compound; functional; remark; log10 of an upper bound on the rate constant in s⁻¹ (300 °C, in 100 Pa of N2)
gas-phase reaction Zn(C2H5)2 → Zn(C2H5) + C2H5; a collision-limit estimate on ωB97M(2)//PBE0-D3(BJ) with Lindemann falloff; not checked against measurements; -6.3
gas-phase reaction HfCpCl3 → HfCl3 + Cp; a collision-limit estimate on ωB97M-V//PBE0-D3(BJ) with Lindemann falloff; not checked against measurements; -20.4
gas-phase reaction PtO → Pt + O; a collision-limit estimate on CCSD(T)//PBE0-D3(BJ) with Lindemann falloff; "not checked against measurements; a large T1 diagnostic; the program warned about an electronic state; spin-orbit coupling is treated only roughly; a ground state's spin is unsure"; -26.1